Computed values

We ran LDA on an isolated sheet of SnGeS4 (I41/a, #88) (1 layer) and found that its CBM effective mass is 0.30 m0.

When Al2HfMoO8 (Cm, #8) is calculated with r2SCAN, the CBM effective mass is 2.00 m0.

We ran PBE on Li8Ge2SO7 (Pm) and found that its CBM effective mass is 0.55 m0.

When Pb4Hf2TiSnO12 (I4mm, #107) is calculated with r2SCAN, the CBM effective mass is 0.32 m0.

When Mg2CdHg3Te6 (C2, #5) is calculated with PBE+D3, the CBM effective mass is 0.07 m0.

We ran r2SCAN on AgMg2GaS4 (Pmn21, #31) and found that its CBM effective mass is 0.24 m0.

We ran PBE on InGaAlAs3 (Imm2, #44) (remark: doubtful: the gap is so narrow that the bands may be inverted) and found that its CBM effective mass is 0.02 m0.

We ran PBE on ZnCdSn4O6 (Cm) and found that its CBM effective mass is 0.76 m0.

When WMo2S6 (Cm) is calculated with LDA (remark: doubtful), the CBM effective mass is 0.59 m0.

When K4AgAuSb2 (C2/m, #12) is calculated with PBEsol, the CBM effective mass is 0.32 m0.

When magnesium metagermanate (MgGeO3) (Cm, #8) is calculated with mBJ, the CBM effective mass is 0.41 m0.

When Y4O4TeSe (Cmmm, #65) is calculated with PBE (remark: doubtful), the CBM effective mass is 2.68 m0.